Formula & Space group & Case & experiment & Method & Remark & Result \\
\hline
intermetallic Ru2Co7Cu7 & P3m1 & Fe-on-Co substitution (Fe_Co) (site 6 of 7), 14.3% Fe substitution & - & DFT (r2SCAN) & - & DOS near EF (about ±0.4 eV) 0.642 states/eV per atom; spin polarization near the Fermi level -37.43 %; M_tot per cell 13.47 Bohr magnetons; maximum local spin moment 2.932 Bohr magnetons \\
intermetallic RhCu & I41/amd & (1 0 1) surface plane, 9.9-Å-thick slab & - & rVV10 & doubtful: it includes the strain energy of another functional's geometry & surface energy per unit area 2.07 J m⁻² \\
FePt4Pd & - & (101) film, about 11 Å thick, with Ni for the outermost Pt & - & hybrid DFT (HSE06) & - & DOS near EF (about ±0.2 eV) 0.381 states/eV per atom; spin polarization near the Fermi level -31.83 %; maximum local spin moment 3.553 Bohr magnetons \\
Cu4MnTeSe3 & Cm & - & - & PET-OMat-S (machine-learned potential) & - & speed of sound (shear waves, polycrystal) 1.784 km/s; Debye characteristic temperature from elastic data 217.6 K \\
Ni2In3 & P-3m1 & Ti substituting for Ni, 1 in 12 & - & DFT-PBEsol & doubtful & ΔE_sub 1.05 eV \\
magnesium cadmium zinc sulfide (MgCdZnS3) & P63mc & (10-10) surface plane, 6.9-Å-thick slab & - & PET-OMAD-S (machine-learned potential) & - & surface energy per unit area 0.70 J m⁻² \\
B1 thorium(IV) carbide & - & B-on-C substitution (B_C), substituted fraction x = 1/16 & - & DFT (r2SCAN) & - & unit-cell parameter a 5.372 Å; avg. dopant–NN distance (6 neighbors) 2.729 Å; per-atom volume change ΔV/V0 0.537 % \\
barium calcium rhodium oxide (Ba3CaRh2O9) & P-3m1 & - & - & PBEsol+DMFT & - & maximum PM-phase persistent d-shell moment 0.982 Bohr magnetons; largest instantaneous d-electron local moment 1.712 Bohr magnetons \\
magnesium manganese oxide (MgMn2O8) & P-3m1 & isolated sheet, 3L & - & rVV10 & - & ionization potential 8.49 eV \\
Ca4Sn2N & I41/amd & C substituting for N, 1 in 4 & - & DFT-PBEsol & - & DOS near EF (about ±0.4 eV) 0.462 states/eV per atom \\
Sb2OS2 (antimony oxysulfide) & Cmc21 & (1 0 0) surface plane, 7.7-Å-thick slab & - & rSCAN & doubtful: the cells may differ in a second way, such as a distortion that only some of them made, so their differences needn't come from the stated change & conduction band minimum below the vacuum level 3.97 eV \\
intermetallic TaRhNiZn & I-4m2 & W-on-Ta substitution (W_Ta), substituted fraction x = 1/8 & - & DFT (r2SCAN) & doubtful: the average over energy may be far from the value at the Fermi level itself, and can even change the other way & DOS near EF (about ±0.4 eV) 0.541 states/eV per atom \\
copper indium aluminum oxide (Cu2InAlO4) & C2/m & neutral Cu vacancy defect (Vac_Cu) (site 1 of 3), 32-atom host supercell & - & DFT-PBEsol & - & M_tot per cell 1 Bohr magnetons; maximum local spin moment 0.137 Bohr magnetons \\
intermetallic Rh4Pd & Immm & (0 0 1) surface plane, 6.7-Å-thick slab & - & DFT-PBEsol & - & surface energy per unit area 2.85 J m⁻² \\
Mn2FeGeN & I4/mcm & Si-on-Ge substitution (Si_Ge), substituted fraction x = 1/8 & - & DFT (r2SCAN) & doubtful: it relaxed to a cell whose proportions differ from the given one's by over 8% & ΔE_sub 0.03 eV \\
silver copper tin telluride (AgCuSnTe3) & P21/m & neutral Te-on-Ag antisite (Te_Ag), 24-atom host supercell & - & hybrid DFT (HSE06) & doubtful: the cells may differ in a second way, such as a distortion that only some of them made, so their differences needn't come from the stated change & DOS near EF (about ±0.4 eV) 0.355 states/eV per atom \\
SnSi2Ge3 & P-4m2 & C substituting for Ge (site 2 of 4), 1 in 12 & - & DFT (r2SCAN) & - & unit-cell parameter a 3.976 Å; cell parameter along the c axis 16.92 Å; avg. dopant–NN distance (4 neighbors) 2.023 Å; per-atom volume change ΔV/V0 -5.550 % \\
intermetallic TaV5Cr2 & I4/mmm & - & - & MACE-MPA-0 (machine-learned potential) & - & V/N 13.5 A^3/atom \\
melilite-type Sr2ZnGe2OS6 & - & Bi-on-S substitution (Bi_S) (next to 1 Ge), substituted fraction x = 1/12 & undoped Sr2ZnGe2OS6 (tetragonal, P-421m): band gap = 3.3 eV & PBEsol+D3(BJ) & doubtful: the moment doesn't fit the electron count, so bands are partly filled on this k-mesh & calculated largest energy gap near the Fermi level 0.617 eV; calculated energy separation between the highest filled and lowest empty states 0.000 eV \\
intermetallic Rh8Al & I4/mmm & neutral Rh vacancy defect (Vac_Rh) (next to 1 Al and 11 Rh), 27-atom host supercell & - & DFT (r2SCAN) & - & mean outward displacement of first-shell atoms from the defect site -0.020 Å; displacement d_max of the most displaced host atom 0.091 Å \\
InSbSe2 & R-3m & (11-20) surface plane, 10.4-Å-thick slab & - & TASK & - & work function 3.72 eV \\
intermetallic CoNiCuAl2 & P3m1 & neutral native Co interstitial (Co_i), 30-atom supercell, referenced to the pure elements & - & DFT (LDA) & doubtful: it includes the strain energy of another functional's geometry & formation energy E_f -1.38 eV \\
Sc4Ge2Sb & I-42d & As-on-Sb substitution (As_Sb), substituted fraction x = 1/4 & - & hybrid DFT (HSE06) & - & DOS near EF (about ±0.4 eV) 0.652 states/eV per atom \\
Sn4Ge4Se3STe4 & Cm & - & - & hybrid DFT (HSE06) & doubtful: it includes the strain energy of another functional's geometry & E_mix (ref. SnGeSTe and SnGeSeTe, both Pm) 2.088 meV per atom \\
SnGe2SiO8 & P2/m & neutral Si vacancy defect (Vac_Si), 48-atom supercell, referenced to the pure elements & - & DFT-PBEsol & - & formation energy E_f 13.89 eV \\
magnesium cadmium zinc oxide (MgCd2ZnO4) & P3m1 & - & - & r²SCAN+D3(BJ) & - & calculated energy separation between the highest filled and lowest empty states 0.182 eV \\
barium gallium silicide (BaGa2Si2) & Cmcm & (1 0 0) surface plane, 6.4-Å-thick slab & - & DFT (r2SCAN) & - & DOS near EF (about ±0.2 eV) 0.467 states/eV per atom \\
intermetallic Hf4TiZn5 & P4/mmm & (1 1 0) surface plane, 4.6-Å-thick slab & - & DFT (r2SCAN) & doubtful: the cell's symmetry or starting geometry may have kept it from a lower structure & mean nearest-neighbor separation 2.733 Å; film thickness t from the outermost nuclear positions 2.991 Å; minimum nearest-neighbour distance 2.660 Å \\
SrRhGe2Si & I4mm & neutral Si vacancy defect (Vac_Si), 45-atom supercell, referenced to the pure elements & - & r²SCAN+SOC & doubtful: it includes the strain energy of another functional's geometry & formation energy E_f 1.36 eV \\
ZrTiVN3 & P3m1 & - & - & PET-OMAD-S (machine-learned potential) & - & elastic modulus C44 184.5 GPa; Poisson's ratio from the Hill-averaged bulk and shear moduli 0.287 \\
intermetallic MnFe3Co & Imm2 & (1 1 0) surface plane, 7.9-Å-thick slab & - & DFT (r2SCAN) & doubtful: it includes the strain energy of another functional's geometry & surface energy per unit area 2.27 J m⁻² \\
Ti4Nb2CN5 & C2/m & (1 0 0) surface plane, 9.1-Å-thick slab & - & hybrid DFT (HSE06) & doubtful: it includes the strain energy of another functional's geometry & surface energy per unit area 2.61 J m⁻² \\